Calculated properties

Within DFT-PBEsol, rhombohedral Al₃GaP₃As (space group #160) is found to have a computed band gap of 1.30 eV.
Within DFT-HSE06, trigonal YSc₅O₉ (space group #157) is found to have a computed band gap of 5.23 eV.
hexagonal elemental fluorine (F) (space group #176) (under 4 GPa) was studied in HSE06+D3 (remark: doubtful: two programs disagree under rVV10), where its computed band gap equals 6.48 eV.
rhombohedral Al₂ScRb₃Sb₃H₃ (space group #146) was studied in GAM, where its computed band gap equals 1.62 eV.